{"compound": "tetragonal Ta5Fe", "space_group": "P4/mmm, #123", "method": "DFT (PBEsol)", "lowest ω_opt(Γ) (< 0 if imaginary) [cm⁻¹]": 63.56}
{"compound": "Be2ZnSe3", "space_group": "Cc", "method": "HISS", "V/N [A^3/atom]": 18.7}
{"compound": "monoclinic Cu4Cd2SiGeS8", "space_group": "Pm, #6", "method": "HISS", "calculated VBM–CBM gap [eV]": 2.65}
{"compound": "Zr2Ta3Ir", "space_group": "R-3m", "method": "rev-vdW-DF2", "remark": "doubtful: it includes the strain energy of another functional's geometry", "ΔH_f [eV/atom]": -0.38}
{"compound": "BaCaZnBi2", "space_group": "Cmc21", "system": "+1.5% biaxial strain in the (001) plane", "method": "DFT (r2SCAN)", "total energy per atom referenced to zero strain [meV/atom]": 3.991, "mean in-plane normal stress in the tension-positive convention [GPa]": 1.255}
{"compound": "hexagonal RbAgSc2S4", "space_group": "P-6m2, #187", "system": "constrained to the RbKSc2S4 lattice", "method": "hybrid DFT (HSE06)", "calculated VBM–CBM gap [eV]": 2.72}
{"compound": "orthorhombic ZrRuNiZn", "space_group": "Pmmm, #47", "method": "DFT (r2SCAN)", "crystallographic density D_x [g cm⁻³]": 9.070, "⟨d_NN⟩ [Å]": 2.655, "lattice constant a [Å]": 3.427, "lattice constant b [Å]": 4.055, "cell parameter along the c axis [Å]": 4.167, "mean distance d_avg of the 14 nearest atoms from the Zr site [Å]": 2.850}
{"compound": "orthorhombic Rb2AuCl", "space_group": "Cmcm, #63", "method": "PET-MAD-S 1.6 (machine-learned potential)", "ΔH_f [eV/atom]": -1.25}